DFT results

We ran r2SCAN+rVV10 on ZrPt2S2Se4 (C2/m) and found that its directional harmonic mean hole mass ⟨1/mh*⟩⁻¹ is 1.177 m_e. We ran r2SCAN meta-GGA on Ca2HgO3 (R-3m) and found that its directional harmonic mean hole mass ⟨1/mh*⟩⁻¹ is 1.166 m_e.